Calculations on Co substituting for Ni (Co_Ni) (site 1 of 2) in cubic Ti6Ni7Al16 (No. 225) (1 out of 7) with hybrid DFT (HSE06) yield a DOS within ~0.4 eV of EF of 0.255 states/eV per atom.

With DD-PBE0, we obtain for a neutral F vacancy (Vac_F) (site 2 of 2) in tetragonal AgVF6 (No. 132) (32 atoms per supercell) (remark: doubtful) a calculated max. energy gap near EF of 2.335 eV.

With HSE06+D3(BJ), we obtain for a neutral Se vacancy (V_Se) (site 2 of 5) in monoclinic Nb2Se9 (No. 15) (Se-rich case, periodic cell with 44 atoms) (remark: doubtful: it includes the strain energy of another functional's geometry) a ΔEf of 1.6 eV.

With DFT (r2SCAN), we obtain for Hg substituting for Ag in ScAgSe2 (P-3m1) (1 in 9) a lattice constant a of 3.911 angstrom, a length of lattice vector c of 6.660 angstrom, a mean dopant–neighbour distance over the 6 closest atoms of 2.944 angstrom and a lattice volume change on a per-atom basis of 1.130 %.

With DFT (PBEsol), we obtain for Sn substituting for Al in HfPdAgAl (F-43m) (1 in 8) a DOS within ~0.4 eV of EF of 0.369 states/eV per atom.

With DFT (r2SCAN), we obtain for a tetragonal Fe4Ge(110) slab (No. 87) (slab thickness = 4.4 Å) a magnetization M of 2.3 μB per atom.

With BEEF-vdW, we obtain for Te substituting for Br (Te_Br) (next to 3 Mn) in a sheet of PbMn2Br6 (1 out of 18) a total spin magnetic moment of the cell of 29 μ_B and a largest local spin magnetic moment μ_spin of 4.460 μ_B.

Calculations on a tetragonal Ca2PtAu(110) slab (No. 123) (slab thickness = 7.4 Å) with DFT (PBEsol) (remark: doubtful) yield a DOS within ~0.2 eV of EF of 0.341 states/eV per atom.

Calculations on Cd substituting for Ag (Cd_Ag) (4-fold site) in tetragonal Ag6GeSO8 (No. 141) (1 out of 12) with hybrid DFT (HSE06) yield a calculated max. energy gap near EF of 0.599 eV and a calculated highest occupied to lowest unoccupied eigenvalue gap of 0.000 eV.

With DFT (r2SCAN), we obtain for monoclinic Pd7Cu5 (No. 12) a lattice constant a of 7.276 angstrom, a b of 4.293 angstrom, a length of lattice vector c of 10.46 angstrom, a theoretical density of 10.81 g/cm^3, an average nearest-neighbour interatomic distance of 2.539 angstrom and a lattice parameter β (conventional cell) of 91.71 °.

With DFT (r2SCAN), we obtain for a neutral O vacancy (V_O) in scheelite-type LuPO4 (24 atoms per supercell) a mean radial shift ⟨Δr⟩ of the defect's first neighbours (negative if inward) of -0.159 angstrom and a max. displacement of host atoms of 0.161 angstrom.

Calculations on Fe substituting for Mn (Fe_Mn) in triclinic MnSnF6 (No. 2) (1 out of 4) with BEEF-vdW yield a total spin magnetic moment of the cell of 1 μ_B and a largest local spin magnetic moment μ_spin of 4.593 μ_B.

Calculations on a neutral La vacancy (V_La) in tetragonal LaRhPtAl2 (No. 129) (30 atoms per supercell) with DFT (r2SCAN) yield a mean radial shift ⟨Δr⟩ of the defect's first neighbours (negative if inward) of -0.029 angstrom and a max. displacement of host atoms of 0.092 angstrom.

Calculations on InAlSe2 (Pmn21) with DFT (r2SCAN) yield an effective mass of electrons of 0.23 m_e.

Calculations on orthorhombic MgZnGeO4 (No. 74) with DFT (PBEsol) yield a bulk modulus B of 178 GPa.

With hybrid DFT (HSE06), we obtain for a rhombohedral In4PSb3(11-20) slab (No. 160) (slab thickness = 9.0 Å) an electron affinity (EA) of 3.7 eV.

With hybrid DFT (HSE06), we obtain for a neutral P vacancy (V_P) (next to 2 Al, 1 Ga and 1 In) in orthorhombic InGaAl2P4 (No. 17) (32 atoms per supercell) a calculated max. energy gap near EF of 1.025 eV and a calculated highest occupied to lowest unoccupied eigenvalue gap of 0.000 eV.

With hybrid DFT (HSE06), we obtain for an orthorhombic WSi2C3(100) slab (No. 44) (slab thickness = 6.1 Å) (remark: doubtful: it includes the strain energy of another functional's geometry) an E_surf of 2.0 J m-2.

With rMS-RPBEl, we obtain for Au substituting for Sn (Au_Sn) in hexagonal Ti2Sn (No. 194) (1 out of 12) (remark: doubtful: it includes the strain energy of another functional's geometry) a substitution energy of 0.2 eV.

Calculations on hexagonal La5AgPb3 (No. 193) with SevenNet-0 (machine-learned potential) yield a formation enthalpy of -0.6 eV atom⁻¹.

With hybrid DFT (HSE06), we obtain for monoclinic Zr2PtGe (No. 11) a DOS within ~0.2 eV of EF of 0.535 states/eV per atom.

With PET-MAD-S 1.6 (machine-learned potential), we obtain for a neutral Ge vacancy (10-fold site) in Ti2SiGe3 (C222) (36-atom cell, from the pure elements) a ΔEf of 1.1 eV.

Calculations on γ′-Ni3Al (Pm-3m) with PBEsol+DMFT yield a maximum long-time d-shell magnetic moment in the paramagnetic phase of 0.152 μ_B and a maximum instantaneous local moment of a d shell of 0.999 μ_B.

Calculations on a tetragonal Sc4AsS3(100) slab (No. 139) (slab thickness = 5.2 Å) with DFT (PBEsol) yield a work function φ of 3.4 eV.